Computed values

BaGa(BO3)F2 (P-62c)
functional: r²SCAN
magnetic moment: 0.00 Bohr magnetons per atom

Cd₂OTe (I4̄2d)
functional: HSE
average volume per atom: 23.8 Å³/atom

Mg₂Zr₅O₁₂ (P1̄)
functional: DD-r2SCANH with spin-orbit coupling
calculated band gap E_g: 6.65 eV

VCo (Fd-3m)
functional: r2SCAN, with independent particles
imaginary part of the film's refractive index at 248 nm: 3.22
248 nm refractive index (RI) of the film: 1.46